{"formula": "Co2Ti2La", "sg": "Fmmm", "xc": "DFT (r2SCAN)", "density of states N(E) averaged over approximately EF ± 0.4 eV [states/eV per atom]": 0.866, "highest zone-center phonon frequency of the computed cell [cm-1]": 296.3}
{"formula": "Zn3Ag6AuCd2", "sg": "C2/m", "xc": "DFT (r2SCAN)", "density of states N(E) averaged over approximately EF ± 0.4 eV [states/eV per atom]": 0.260, "highest zone-center phonon frequency of the computed cell [cm-1]": 175.3, "mixing enthalpy with respect to P4/mmm AuAg2Zn and P4/mmm CdAg2Zn [meV per atom]": 5.196}
{"formula": "Be3Zn2MgAs3H3", "sg": "R3", "xc": "SOGGA", "density of states N(E) averaged over approximately EF ± 0.4 eV [states/eV per atom]": 0.144}
{"formula": "Au2ZnPt", "sg": "I4/mmm", "xc": "DFT (r2SCAN)", "density of states N(E) averaged over approximately EF ± 0.4 eV [states/eV per atom]": 0.296, "highest zone-center phonon frequency of the computed cell [cm-1]": 171.9}
{"formula": "AgCu5", "sg": "P2/m", "xc": "DFT (PBEsol)", "density of states N(E) averaged over approximately EF ± 0.4 eV [states/eV per atom]": 0.308, "highest zone-center phonon frequency of the computed cell [cm-1]": 252.1}
{"formula": "Al2ZrSr2BaO9", "sg": "P-3m1", "case": "(0001) biaxial strain, ε∥ = +1%, ε⊥ = 0", "xc": "MS1", "density of states N(E) averaged over approximately EF ± 0.4 eV [states/eV per atom]": 0.602}
{"formula": "BiTi3", "sg": "P63/mmc", "xc": "SCAN", "density of states N(E) averaged over approximately EF ± 0.4 eV [states/eV per atom]": 1.282}
{"formula": "In2Ba", "sg": "P63/mmc", "xc": "r2SCAN+SOC", "remark": "doubtful", "density of states N(E) averaged over approximately EF ± 0.4 eV [states/eV per atom]": 0.122}
{"formula": "Al2Ti", "sg": "P63/mmc", "xc": "vdW-DF-cx", "remark": "doubtful: the average over energy may be far from the value at the Fermi level itself, and can even change the other way", "density of states N(E) averaged over approximately EF ± 0.4 eV [states/eV per atom]": 0.506}
{"formula": "Mg2GaSi", "sg": "C2", "xc": "DFT-LDA", "density of states N(E) averaged over approximately EF ± 0.4 eV [states/eV per atom]": 0.214}
{"formula": "La5Nb2O12", "sg": "C2/m", "xc": "DFT (r2SCAN)", "remark": "doubtful: a missing or small moment may come from starting with too little spin, or none", "density of states N(E) averaged over approximately EF ± 0.4 eV [states/eV per atom]": 0.109}
{"formula": "ZrHf3Y4P4", "sg": "C2/m", "xc": "DFT (r2SCAN)", "density of states N(E) averaged over approximately EF ± 0.4 eV [states/eV per atom]": 0.804}
{"formula": "Bi5ZnBa4", "sg": "C2/m", "xc": "optB88-vdW", "density of states N(E) averaged over approximately EF ± 0.4 eV [states/eV per atom]": 0.430}
{"formula": "Nb2Zr3HfN6", "sg": "P-6m2", "xc": "hybrid DFT (HSE06)", "density of states N(E) averaged over approximately EF ± 0.4 eV [states/eV per atom]": 0.285}
{"formula": "CaAgAuIn", "sg": "F-43m", "xc": "DFT (r2SCAN)", "density of states N(E) averaged over approximately EF ± 0.4 eV [states/eV per atom]": 0.374, "highest zone-center phonon frequency of the computed cell [cm-1]": 199.8, "mixing enthalpy with respect to Fm-3m CaAg2In and Fm-3m CaAu2In [meV per atom]": -9.184}
{"formula": "RuZn2Pd", "sg": "Cmmm", "xc": "r2SCAN+rVV10", "density of states N(E) averaged over approximately EF ± 0.4 eV [states/eV per atom]": 0.790}
{"formula": "AgAu3", "sg": "Pmm2", "xc": "DFT (PBEsol)", "density of states N(E) averaged over approximately EF ± 0.4 eV [states/eV per atom]": 0.279}
{"formula": "La4Zn4Ge2InSn", "sg": "Imm2", "xc": "HSE12s", "density of states N(E) averaged over approximately EF ± 0.4 eV [states/eV per atom]": 0.617}
{"formula": "Zn2Au2CaBa", "sg": "C2/m", "xc": "vdW-DF3-opt1", "density of states N(E) averaged over approximately EF ± 0.4 eV [states/eV per atom]": 0.578}
{"formula": "WTlOIBr3", "sg": "Cm", "xc": "hybrid DFT (HSE06)", "density of states N(E) averaged over approximately EF ± 0.4 eV [states/eV per atom]": 0.370}
{"formula": "rocksalt aluminum phosphide", "sg": "Fm-3m", "xc": "DFT (PBEsol)", "remark": "doubtful", "density of states N(E) averaged over approximately EF ± 0.4 eV [states/eV per atom]": 0.302}
{"formula": "Au3Ti", "sg": "Fmmm", "xc": "WC", "density of states N(E) averaged over approximately EF ± 0.4 eV [states/eV per atom]": 0.726}
{"formula": "In2AuAgZr8", "sg": "C2/m", "case": "+2% biaxial strain parallel to (001)", "xc": "HISS+SOC", "density of states N(E) averaged over approximately EF ± 0.4 eV [states/eV per atom]": 0.751, "mean biaxial stress (tension positive) [GPa]": -1.907}
{"formula": "Al4Pt5AgLa2", "sg": "Cmmm", "xc": "DFT (r2SCAN)", "remark": "doubtful", "density of states N(E) averaged over approximately EF ± 0.4 eV [states/eV per atom]": 0.458}
{"formula": "AlGaBNAs2", "sg": "Cm", "xc": "DFT (r2SCAN)", "density of states N(E) averaged over approximately EF ± 0.4 eV [states/eV per atom]": 0.052}
{"formula": "rocksalt titanium nitride", "xc": "DFT (PBEsol)", "density of states N(E) averaged over approximately EF ± 0.4 eV [states/eV per atom]": 0.406, "GH [GPa]": 205.8, "E_VRH [GPa]": 503.2, "single-crystal elastic constant C11 [GPa]": 664.4, "single-crystal elastic constant C12 [GPa]": 120.8, "single-crystal elastic constant C44 [GPa]": 170.7, "experimental value": "shear modulus 176.2 GPa, Young's modulus 350 GPa, C11 631 GPa (cubic), C12 165 GPa (cubic), C44 163 GPa (cubic)"}
{"formula": "Zr3HfSe6Te2", "sg": "P3m1", "xc": "mBEEF", "density of states N(E) averaged over approximately EF ± 0.4 eV [states/eV per atom]": 0.188}
{"formula": "Sn2MoZrS8", "sg": "C2/m", "xc": "r2SCAN+D3(BJ)-ATM+SOC", "density of states N(E) averaged over approximately EF ± 0.4 eV [states/eV per atom]": 0.432}
{"formula": "Ga2AlCu6Mg3", "sg": "C2/m", "xc": "optPBE-vdW", "density of states N(E) averaged over approximately EF ± 0.4 eV [states/eV per atom]": 0.271, "mixing enthalpy with respect to P4/mmm MgCu2Ga and P4/mmm MgCu2Al [meV per atom]": 3.716}
{"formula": "Pd6VTiSc4", "sg": "C2/m", "xc": "AM05", "density of states N(E) averaged over approximately EF ± 0.4 eV [states/eV per atom]": 0.955, "spin polarization P close to the Fermi level [%]": 12.65, "highest spin moment of any atom [μB]": 2.302}
{"formula": "Nb3Rh", "sg": "Pm-3n", "xc": "hybrid DFT (HSE06)", "density of states N(E) averaged over approximately EF ± 0.4 eV [states/eV per atom]": 0.500}
{"formula": "MoSnO4", "sg": "I41md", "xc": "DFT (PBEsol)", "remark": "not the ground state", "density of states N(E) averaged over approximately EF ± 0.4 eV [states/eV per atom]": 0.290, "spin polarization P close to the Fermi level [%]": 29.67, "GH [GPa]": 90.20, "E_VRH [GPa]": 237.7, "single-crystal elastic constant C11 [GPa]": 423.4, "single-crystal elastic constant C12 [GPa]": 28.34}